Within r2SCAN+rVV10, monoclinic (P21/c) HfO2 with S on 3.12% of the anion sites (stress-free, Hf32O62S2 cell) (remark: not checked against measurements) is found to have a BH of 188 GPa and a G_VRH of 104 GPa.
Within DFT (LDA), polar orthorhombic (Pca21) HfO2 with La on 12.5% of the cation sites and compensating vacancies on 3.12% of the O sites, with the dopants filling adjacent cation planes in turn, normal to the polar phase's c axis (stress-free, Hf28La4O62 cell) (remark: not checked against measurements; the polar phase is strongly distorted) is found to have a BH of 220 GPa and a G_VRH of 92 GPa.
tetragonal (P42/nmc) HfO2 with C on 3.12% of the anion sites and compensating vacancies on 3.12% of the O sites (stress-free, Hf32C2O60 cell) was studied in r2SCAN+rVV10 (remark: not checked against measurements; the tetragonal cell is distorted, and is tetragonal only on average), where its BH equals 224 GPa and its G_VRH equals 76 GPa.
Within DFT-PBEsol, polar orthorhombic (Pca21) HfO2 with Li on 6.25% of the cation sites and compensating vacancies on 4.69% of the O sites (stress-free, one quasi-random Hf30Li2O61 cell) (remark: not checked against measurements; uncertain, as one strain is very soft) is found to have a BH of 190 GPa and a G_VRH of 75 GPa.
Within r2SCAN+rVV10, Si-Ti co-doped m-HfO2 (P21/c), 6.25 cat% Si and 6.25 cat% Ti (stress-free, one quasi-random Hf28Si2Ti2O64 cell) (remark: not checked against measurements; a more distorted form of the stress-free monoclinic phase is lower) is found to have a BH of 199 GPa and a G_VRH of 87 GPa.
ZrO2:(Zn,Mo) in the polar Pca2₁ phase, on 6.25% and 6.25% of cation sites respectively (stress-free, one quasi-random Zr28Zn2Mo2O64 cell) was studied in DFT (LDA) (remark: not checked against measurements), where its BH equals 205 GPa and its G_VRH equals 96 GPa.
Hf0.5Zr0.5O2:(Sr,Nb) in the polar Pca2₁ phase, on 6.25% and 12.5% of cation sites respectively (stress-free, one quasi-random Hf13Zr13Nb4Sr2O64 cell) was studied in DFT-PBEsol (remark: not checked against measurements), where its BH equals 193 GPa and its G_VRH equals 91 GPa.
Within DFT-HSE06, the polar Pca2₁ phase of Hf0.75Zr0.25O2 with 3.12 cat.% Ca and compensating vacancies on 1.56% of O sites (stress-free, one quasi-random Hf23Zr8CaO63 cell) (remark: not checked against measurements) is found to have a BH of 212 GPa and a G_VRH of 109 GPa.
Within r2SCAN+rVV10, HfO2:(Y,W) in the polar Pca2₁ phase, on 12.5% and 6.25% of cation sites respectively (stress-free, one quasi-random Hf26Y4W2O64 cell) (remark: not checked against measurements) is found to have a BH of 197 GPa and a G_VRH of 105 GPa.
polar orthorhombic (Pca21) HfO2 with N on 3.12% of the anion sites and H on 3.12% of the anion sites (stress-free, Hf32O60N2H2 cell) was studied in DFT-r2SCAN (remark: not checked against measurements), where its BH equals 223 GPa and its G_VRH equals 115 GPa.
ZrO2:(Ba,Nb) in the polar Pca2₁ phase, on 6.25% and 12.5% of cation sites respectively (stress-free, one quasi-random Zr26Nb4Ba2O64 cell) was studied in DFT (LDA) (remark: not checked against measurements), where its BH equals 195 GPa and its G_VRH equals 95 GPa.